LaAlSeS [Pm]
functional: PET-OMat-S (machine-learned potential)
B_0: 51 GPa

Al4P3As [I-42m]
functional: DFT (r2SCAN)
theoretical direct gap E_g,dir: 1.870 eV

trigonal As4GeSTe6 [P-3m1]
functional: r2SCAN+rVV10
harmonic average of the effective mass of holes over crystal directions: 0.227 m0

tetragonal Al5CoSc [P4/mmm]
functional: DFT (PBEsol)
E_f: -0.50 eV atom⁻¹